Computed values

α-quartz SiO2 (space group P3221), C on Si's site next to interstitial H, net spin 0 μB at charge +1 and 1 μB at charge 0, in a metastable form at charge +1 by HISS (remark: it has rearranged away from the named sites; one charge is never the lowest (negative U); such values missed their lab check) → vertical optical emission energy, conduction band to defect, charge +1 before capture 1.24 eV, vertical absorption energy for exciting an electron from the defect at charge 0 to the conduction band 6.26 eV, classical (Franck-Condon) emission energy for radiative hole capture at charge 0 2.71 eV, vertical absorption energy for exciting a valence band electron to the defect at charge +1 7.73 eV
hydroxylated m-HfO2(001) with 7.6 bridging OH per nm², reaction O-H* + Zr(NMe2)4 → O-Zr(NMe2)3* + HNMe2 (first ligand exchange), 1.06 nm² cell by rev-vdW-DF2//r²SCAN+rVV10 (remark: not checked against measurements) → net energy change from isolated reactants to isolated products -2.02 eV, energy of the separated products relative to the separated reactants for the best site identified -2.47 eV, ΔE (separated reactants → adsorbed products, before desorption) -2.49 eV, volatile by-product desorption energy 0.47 eV